Simulation summary

[r2SCAN+rVV10] orthorhombic silicon monosulfide (SiS) [No. 36]: K/μ = 1.39, longitudinal sound velocity = 5.20 km s⁻¹, transverse elastic wave velocity v_t = 3.15 km s⁻¹, v_m = 3.48 km s⁻¹, T_D = 369 K, κ_min = 0.81 W/m-K
[r2SCAN] tetragonal intermetallic V3Cr2Au [No. 123]: ΔE_f = 0.01 eV per atom
[r2SCAN] rhombohedral intermetallic Sr2Pd15Au2 [No. 166]: imaginary part of the dielectric constant due to interband transitions at 0.5 eV = 87, imaginary part of the dielectric constant due to interband transitions at 0.75 eV = 53, imaginary part of the dielectric constant due to interband transitions at 1 eV = 41, imaginary part of the dielectric constant due to interband transitions at 1.25 eV = 29, imaginary part of the dielectric constant due to interband transitions at 1.5 eV = 22, imaginary part of the dielectric constant due to interband transitions at 2 eV = 15
[r2SCAN] Mg2Rh4Ga3 [C2/m]: single-crystal elastic constant C11 = 241 GPa, single-crystal elastic constant C12 = 98.0 GPa, single-crystal elastic constant C13 = 86.8 GPa, single-crystal elastic constant C22 = 259 GPa, single-crystal elastic constant C23 = 99.7 GPa, single-crystal elastic constant C33 = 235 GPa
[r2SCAN] ScRu6Ge6 [P6/mmm]: nearest-neighbour Ge–Ge distance = 2.48 Å, d_NN(Ru–Ge) = 2.51 Å, d_NN(Sc–Ge) = 2.69 Å
[r2SCAN] Zr2Pd8Si [Immm]: calculated band gap = 0.00 eV
[r2SCAN+rVV10] monoclinic C14H10N2O9Zn [No. 15]: d_NN(H–O) = 0.98 Å, d_NN(H–C) = 1.08 Å, d_NN(C–O) = 1.22 Å, d_NN(N–C) = 1.33 Å, nearest-neighbour C–C distance = 1.38 Å, d_NN(Zn–O) = 1.94 Å
[r2SCAN] tetragonal intermetallic Hf2TiAg [No. 123]: absorption cross section per unit volume of a small sphere in water from 400 to 700 nm = 16 μm²/μm³, absorption cross section per unit volume of a small sphere in water from 700 to 1350 nm = 3.4 μm²/μm³
[r2SCAN+rVV10] orthorhombic rubidium manganese protactinium selenide (RbMnPaSe3) [No. 63]: calculated E_g^SOC = 0.00 eV
[r2SCAN] hexagonal zinc indium gallium oxide (Zn2InGaO5) [No. 194]: main component V_zz of the EFG tensor at Zn = -0.68 ×10²¹ V/m², (V_xx − V_yy)/V_zz at the Zn site = 0.00, magnitude of e²qQ/h at the Zn site = 2.01 MHz, highest Zn NQR frequency = 0.602 MHz, main component V_zz of the EFG tensor at In = 7.33 ×10²¹ V/m², (V_xx − V_yy)/V_zz at the In site = 0.00
[r2SCAN] monoclinic Ca2P2Se6 [No. 14]: pressure derivative of the band gap = -11.1 meV/GPa, calculated band-gap deformation potential dE_g/d ln V = 0.37 eV, calculated direct band gap deformation potential ∂E_g,dir/∂ln V = 0.04 eV, bulk modulus under hydrostatic loading = 33.8 GPa
[r2SCAN] GdRuGa3 [Pm-3m]: ΔE_f = -0.60 eV per atom
[r2SCAN+rVV10] monoclinic strontium calcium scandium selenide (SrCa2ScSe4) [No. 10]: imaginary part of the dielectric constant due to interband transitions at 0.5 eV = 0.41, imaginary part of the dielectric constant due to interband transitions at 0.75 eV = 0.25, imaginary part of the dielectric constant due to interband transitions at 1 eV = 0.53, imaginary part of the dielectric constant due to interband transitions at 1.25 eV = 3.0, imaginary part of the dielectric constant due to interband transitions at 1.5 eV = 1.8, imaginary part of the dielectric constant due to interband transitions at 2 eV = 0.92
[r2SCAN+U] orthorhombic strontium magnesium nickel fluoride (SrMg2NiF8) [No. 65]: mean atomic volume = 12.8 Å³/atom
[r2SCAN] tetragonal iron antimonide (Fe2Sb) [No. 129]: Fe 3d electron count per atom (filled states) = 6.8, Fe 3d-band center vs. E_F (occupied states) = -2.67 eV, Sb 5s electron count per atom (filled states) = 1.7, Sb 5s-band center vs. E_F (occupied states) = -9.95 eV, Sb 5p electron count per atom (filled states) = 3.8, Sb 5p-band center vs. E_F (occupied states) = -3.83 eV
[r2SCAN] Zr2NbAl [Cmcm]: Zr 4d electron count per atom (filled states) = 3.1, Zr 4d-band center vs. E_F (occupied states) = -1.50 eV, Nb 4d electron count per atom (filled states) = 4.4, Nb 4d-band center vs. E_F (occupied states) = -1.24 eV, Al 3p electron count per atom (filled states) = 2.3, Al 3p-band center vs. E_F (occupied states) = -2.12 eV